Q: What does PBE+D3(BJ) give for a 2D sheet of TaHfSe₄ (C2/m, No. 12) (2-layer stack)?
A: The vacuum work function is 4.82 eV.

Task: estimate the PBE+D3(BJ) result for BiSb₃Se₂Te₄ (Cm, No. 8).
Answer: unit-cell edge length a 7.322 Å, unit-cell edge length b 4.226 Å and unit-cell edge length c 19.60 Å

Experimentally, Ga2ZnO4 (Fd-3m) has a = 8.335 Å (spinel).
Q: What does r2SCAN give for cubic spinel Ga₂ZnO₄?
A: The unit-cell edge length a is 8.348 Å.

Task: estimate the PBEsol result for a Zn₂MgO₃(100) slab (Cmc2₁, No. 36) (slab thickness = 4.9 Å).
Answer: surface energy σ 1.12 J m-2